When cubic HfO2 [Fm-3m] is calculated with PBE, the energy relative to the P21/c structure is 82.24 meV/atom.